{"formula": "aqueous [Ta(C6H5O3)(OH)4]", "case": "distorted octahedral, singlet, ligand bound by 1 carbonyl O and 1 phenolic O; ligand, in any protonation state: maltolate", "xc": "ωB97M-V/SMD//B3LYP-D4 with no outer waters", "Wiberg bond order from Ta to the ligand's phenolic O": 0.58, "Wiberg bond order from Ta to the ligand's carbonyl O": 0.38, "lowest Wiberg bond order from Ta to hydroxide": 0.81, "highest Wiberg bond order from Ta to hydroxide": 0.94}